{"compound": "Sc3CoAl4", "space_group": "Im-3m", "method": "MS-B86bl", "remark": "doubtful: the cell and its end members may not have kept one structure", "ScAl–CoAl mixing energy (Pm-3m endmembers as reference) [meV atom⁻¹]": 253.9}